Computed values

1. O on N's site with added H near the interface of Si3N4 on the polar faces of Al0.25Ga0.75N, depth 4.1 Å in Al₀.₂₅Ga₀.₇₅N from interface 1 between metal-polar (0001) Al₀.₂₅Ga₀.₇₅N and Si₃N₄: hybrid DFT (HSE06) (remark: one site in one model; the passivant doesn't stay bonded at the defect; its depth differs with its charge; not checked against measurements) energy gained by binding H, relative to interstitial H 5.8 Å into Al₀.₂₅Ga₀.₇₅N, for E_F at the Al₀.₂₅Ga₀.₇₅N valence-band edge -1.24 eV, E_bind(H) w.r.t. H_i 5.8 Å into Al₀.₂₅Ga₀.₇₅N, positive if bound, E_F = E_midgap of Al₀.₂₅Ga₀.₇₅N -1.24 eV